First-principles data

According to r²SCAN, scandium pyrogermanate (space group #227) has a total magnetic moment per atom of 0.00 μ_B/atom.
At the r²SCAN level, a (210)-oriented surface of Nb5Si4 (space group #92) shows a WF of 4.24 eV.
According to r²SCAN+rVV10, a (11-20)-oriented surface of Cd4HgS5 (space group #160) has a surface energy γ of 0.54 J/m^2.
At the the Bethe-Salpeter equation (on r²SCAN's bands) level, MgZn2O3 (space group Cmc21) (gap: HSE06) shows a Bethe-Salpeter binding energy Eb of the first singlet exciton of 0.280 eV, a first bright exciton energy above S1 of 0.000 meV, an energy of the first non-dark singlet exciton relative to the lowest singlet of 0.000 meV, a total oscillator strength of the lowest bright exciton of 0.42 per nm³, an oscillator strength f of the lowest-energy bright exciton, maximized over light polarization of 1.3 per nm³ and a singlet–triplet exchange splitting of the lowest exciton of 27.3 meV.
According to HSE, Mn2BaO4 (space group #14) has a theoretical band gap Eg of 3.96 eV.
At the HSE level, InScTe3 (space group #36) shows a theoretical minimum direct energy gap of 1.38 eV and a bandgap calculated with spin–orbit coupling (SOC) of 0.96 eV.
According to r²SCAN+U, Mo7WNb8O32 (space group #42) has a theoretical band gap Eg of 0.00 eV.
According to r²SCAN+rVV10, MnMg2F6 (space group #136) (remark: the magnetic order is undecided) has a maximum on-site magnetic moment of 4.21 μB, a Js of 0.57 T and a ferromagnetic stabilization energy relative to the lowest competing magnetic order of 0.0 meV per magnetic atom.